First-principles data

Task: estimate the AM05 result for Hg substituting for Al in VAl12 (Im-3) (1 in 24) (remark: doubtful: it includes the strain energy of another functional's geometry).
Answer: ΔE_sub 0.5 eV

Q: What does PBEsol give for Fe2Ir4GaAl (P4/mmm)?
A: The density of states N(E) averaged over approximately EF ± 0.4 eV is 0.774 states/eV per atom, the spin polarisation near the Fermi level is -64.34 % and the largest single-site spin moment (m_max) is 3.147 μB.